DFT results

amorphous InGaZnO$_4$ quenched at 270 K/ps, Ga atom (bonded to 5 O; 3.72 Å from the defect) at interstitial H (charge -1; as H on metal; nearest metals Zn at 1.7 Å, In at 1.9 Å, Zn at 2.6 Å, Ga at 2.8 Å and Ga at 3.0 Å)
functional: HSE06 on r2SCAN geometries
remark: such values missed their lab check; a learned potential made the glass; usually not the lowest form at this charge
⁷¹Ga quadrupole coupling C_Q (eQV_zz/h): -10.7 MHz

amorphous-phase Ga$_2$O$_3$, Ga atom (bonded to 4 O; 3.66 Å from the defect) at an O vacancy holding one H (charge -1; as H on metal; the missing O was bonded to 3 Ga; nearest metals Ga at 1.5 Å, Ga at 1.7 Å, Ga at 2.2 Å, Ga at 2.9 Å and Ga at 3.4 Å)
functional: LAK on r2SCAN geometries
remark: such values missed their lab check; a learned potential made the glass; metals trap two of the electrons, and in HSE06 such forms are almost never as stable as charge +1; includes a lasting rearrangement of the glass
⁷¹Ga quadrupole coupling C_Q (eQV_zz/h): -11.5 MHz